## tetragonal CHN, at 3 GPa
r2SCAN+D3(BJ) results
lowest optical phonon at the zone centre (negative if imaginary): 284.2 cm⁻¹